DFT results

| formula | case | functional | remark | ²H NMR quadrupolar coupling parameter C_Q [MHz] | quadrupolar asymmetry parameter ηQ |
|---|---|---|---|---|---|
| amorphous InGaZnO₄ generated with a cooling rate of 3 K/ps | H atom (neighbours Zn at 1.58 Å (which has 3 O), Ga at 1.99 Å (4 O); nearest O at 2.45 and 2.46 Å) at an O vacancy holding one H (charge -1; as H on metal; the missing O was bonded to 1 Ga and 3 Zn; nearest metals Zn at 2.0 Å, Ga at 2.0 Å, In at 2.1 Å, Zn at 2.8 Å and Ga at 2.9 Å) | HSE06 on r²SCAN geometries | such values missed their lab check, which had only other elements; a learned potential made the glass; metals trap two of the electrons, and in HSE06 such forms are almost never as stable as charge +1 | 0.057 | 0.42 |